Calculated properties

- low-density a-InGaZnO4 (ρ = 5.24 g/cm³), Zn atom (bonded to 4 O at 1.91 to 2.04 Å), defect-free, quenched sample 5: LAK on r2SCAN geometries (remark: such values missed their lab check; a learned potential made the glass) ⁶⁷Zn quadrupolar coupling constant C_Q 25.3 MHz
- amorphous In-Zn mixed oxide with a molar In-to-Zn ratio of 1:3, Zn atom (bonded to 4 O; 1.88 Å from the defect) at an O vacancy (charge +2; the missing O was bonded to 1 In and 3 Zn; nearest metals Zn at 1.9 Å, In at 2.6 Å, Zn at 2.7 Å, Zn at 2.7 Å and Zn at 3.1 Å): r²SCAN (remark: such values missed their lab check; a learned potential made the glass; the sign means little, as η is near 1) ⁶⁷Zn quadrupolar coupling constant C_Q -12.0 MHz, asymmetry parameter η of the electric field gradient tensor 0.99
- amorphous oxide with a metal composition of In:Ga:Zn = 1:1:4, Zn atom (bonded to 4 O at 1.88 to 2.01 Å), defect-free, quenched sample 2: r2SCAN with semicore states (remark: such values missed their lab check; a learned potential made the glass) ⁶⁷Zn quadrupolar coupling constant C_Q 15.9 MHz